Simulation summary

MoTe2, sheet by PBEsol => conduction band minimum below the vacuum level 3.74 eV
InSbS3, sheet, on the lattice of BiSbS3 by revTPSS => conduction band minimum below the vacuum level 4.56 eV
Hf$_4$Se$_4$TeS$_3$, ultrathin sheet by HSE06 (remark: doubtful) => conduction band minimum below the vacuum level 4.87 eV
ZrS$_2$, ultrathin sheet by PBEsol => conduction band minimum below the vacuum level 5.96 eV
WSSe, ultrathin sheet by HSE06 (remark: doubtful) => conduction band minimum below the vacuum level 3.99 eV
GeTaVS$_6$, ultrathin sheet, +1.5% uniaxial strain in its plane, at right angles to a shortest lattice vector by PBE => conduction band minimum below the vacuum level 5.49 eV
HfPt$_3$Se$_8$, ultrathin sheet, +2.4% biaxial strain in its plane by PBE => conduction band minimum below the vacuum level 4.80 eV
PdSeO$_3$, ultrathin sheet, +3% biaxial strain in its plane by LDA => conduction band minimum below the vacuum level 4.46 eV
HfS$_2$, ultrathin sheet, -1% uniaxial strain along a shortest lattice vector by HSEsol => conduction band minimum below the vacuum level 4.99 eV
CdCl$_2$, ultrathin sheet, +1% uniaxial strain in its plane, at right angles to a shortest lattice vector by PBE => conduction band minimum below the vacuum level 4.18 eV
In$_2$GaAlSe$_6$, ultrathin sheet, +3% biaxial strain in its plane by HSE06 => conduction band minimum below the vacuum level 4.19 eV
Hf$_4$ZrSe$_{10}$, ultrathin sheet by LDA => conduction band minimum below the vacuum level 5.33 eV
BSb, ultrathin sheet by HSE06@PBE => conduction band minimum below the vacuum level 4.04 eV
SnGeS4, sheet, +2% uniaxial strain in its plane, at right angles to a shortest lattice vector, other dimensions held by PBE => conduction band minimum below the vacuum level 5.67 eV
PbO, sheet, on the lattice of SnO by HSE06 => conduction band minimum below the vacuum level 1.56 eV
Pt$_2$ZrTiS$_8$, ultrathin sheet by PBE => conduction band minimum below the vacuum level 5.38 eV
GaSe, sheet by PW91 => conduction band minimum below the vacuum level 4.08 eV
BiInSe$_3$, ultrathin sheet, -1.6% biaxial strain in its plane by HSE06@PBE (remark: doubtful) => conduction band minimum below the vacuum level 4.68 eV
SnHfO$_3$, ultrathin sheet by HSE06@PBE => conduction band minimum below the vacuum level 1.53 eV
GeBr$_2$, ultrathin sheet by r2SCAN => conduction band minimum below the vacuum level 4.07 eV
WMoS$_3$Se, ultrathin sheet, +1.6% uniaxial strain in its plane, at right angles to a shortest lattice vector by LDA (remark: doubtful) => conduction band minimum below the vacuum level 4.59 eV
PtPI, sheet, +1% biaxial strain in its plane by PBEsol (remark: doubtful) => conduction band minimum below the vacuum level 3.84 eV
Sb$_2$SeTe$_2$, ultrathin sheet by PBEsol (remark: doubtful) => conduction band minimum below the vacuum level 4.68 eV
SnSSe, ultrathin sheet by r2SCAN (remark: doubtful) => conduction band minimum below the vacuum level 5.06 eV